Calculated properties

r2SCAN gives Sn2SeTe in I41/amd a mean atomic volume of 29.9 Å^3/atom.